crystal	symmetry	method	ρ [g/cc]	mean nearest-neighbour (NN) spacing [angstrom]	lattice constant a [angstrom]	lattice constant b [angstrom]	lattice parameter c [angstrom]	conventional-cell β [deg]
C4 Hf1 Ta2 W1	Cm	DFT (r2SCAN)	14.33	2.209	10.48	3.161	5.490	100.1